| Compound | Symmetry | Case | Functional | Remark | Result |
|---|---|---|---|---|---|
| Ir2PtSi2 | P-3m1 | - | DFT-PBEsol | - | lowest zone-center optical phonon frequency (negative if imaginary) 127.8 cm⁻¹ |
| W5Sc | C2/m | - | DFT-HSE06 | - | E_form 0.17 eV per atom |
| hcp indium metal | P63/mmc | - | optPBE-vdW | - | DOS near EF (about ±0.2 eV) 0.480 states/eV per atom; average Fermi velocity 12.18 10⁵ m/s; relative energy vs. the I4/mmm polymorph 0.25 meV per atom |
| TiAg3 | I4/mmm | - | DFT (LDA) | - | V/N 15.9 A^3/atom |
| GaIr2Ti | I4/mmm | - | PET-OMat-S (machine-learned potential) | without LO-TO splitting | top zone-centre optical mode 249 cm⁻¹ |
| TaCsI6 | C2/m | - | DFT-PBEsol | - | lowest zone-center optical phonon frequency (negative if imaginary) 23.87 cm⁻¹ |
| Ga2ZnCuY | I4mm | - | PET-OMat-S (machine-learned potential) | without LO-TO splitting | top zone-centre optical mode 250 cm⁻¹ |
| Zn5Cd3S4Se4 | P3m1 | - | DFT (LDA) | doubtful: it includes the strain energy of another functional's geometry | E_form -0.66 eV per atom |
| BeCd5S5Te | P3m1 | - | DFT-PBEsol | - | elastic stiffness constant C44 12.52 GPa; Poisson's ratio (Voigt–Reuss–Hill average) 0.427 |
| InScB2N4 | P4/mmm | - | DFT-r2SCAN | - | ρ 5.087 g/cm^3; nearest-neighbor distance averaged over all atoms 2.117 Å; cell length a 4.278 Å; unit cell dimension c 4.234 Å; average distance from the B site to its 6 nearest neighbors 2.132 Å |
| AlCu2Ca | R-3m | on the lattice of BaCu2Al | WC | - | calculated Eg 0.00 eV |
| Cu3BeO4 | P-43m | - | DFT-HSE06 | - | E_form -0.82 eV per atom |
| InCoSc2 | P4/mmm | - | MACE-MPA-0 (machine-learned potential) | without LO-TO splitting | top zone-centre optical mode 226 cm⁻¹ |
| NaBrF2 | R-3m | - | DFT-r2SCAN | - | E_form -1.85 eV per atom |
| RuNiPt6Rh4 | P-1 | on the lattice of Rh4Co6NiRu | DFT-r2SCAN | - | DOS near EF (about ±0.4 eV) 1.180 states/eV per atom |
| PdSr3La | I4mm | - | DFT-HSE06 | - | elastic stiffness constant C44 11.61 GPa; Poisson's ratio (Voigt–Reuss–Hill average) 0.245; aggregate compressional wave velocity VP 2.895 km s⁻¹; vt (polycrystal) 1.683 km s⁻¹; θD from elastic constants 156.4 K |